BEEF-vdW predicts that the (001) surface of HfCrAl₄ in Pmma, No. 51 (t_film = 19.7 Å) has a mean density of states in a window of roughly ±0.2 eV centred on EF of 0.557 states/eV per atom, a spin polarization ratio near the Fermi energy of -22.58 % and a maximum site-projected spin moment of 2.846 μB.

LDA+SOC predicts that the (001) surface of Rb in I4/mmm, No. 139 (t_film = 10.7 Å) (remark: doubtful) has a mean density of states in a window of roughly ±0.2 eV centred on EF of 1.197 states/eV per atom.

DFT-PBEsol predicts that the (110) surface of HfCoNiGa in F-43m, No. 216 (t_film = 6.3 Å) has a mean density of states in a window of roughly ±0.2 eV centred on EF of 0.734 states/eV per atom and a maximum site-projected spin moment of 0.000 μB.

DFT-HSE06 gives Sr₂PdGa₃ in P-6m2, No. 187 a mean density of states in a window of roughly ±0.2 eV centred on EF of 0.488 states/eV per atom.